Ba4SrPa3O12 in Im-3m by DFT-r2SCAN -> net magnetization 0.02 μB/atom
SbTeBr in P3m1 by r2SCAN+rVV10 -> VB1–VB2 splitting 1.15 eV
Cs3Pb2I5Cl2 in I4/mmm by r2SCAN+rVV10 -> Bader partial charge averaged over Cs sites 0.87 e, Bader partial charge averaged over Pb sites 1.06 e, Bader partial charge averaged over I sites -0.64 e, Bader partial charge averaged over Cl sites -0.77 e
TaRhGa in P63/mmc by DFT-r2SCAN -> Im ε_inter at ħω = 3 eV 16, Im ε_inter at ħω = 5 eV 10